First-principles data

GGA-PBEsol predicts that the Σ11 (113)[11̄0] symmetric tilt grain boundary in L1₂ Al₃Sc with W at the Al site (0.9 at/nm² of solute) (remark: not checked against measurements) has a lowest segregation energy relative to the same kind of site in bulk Al₃Sc (negative if bound) of -0.11 eV.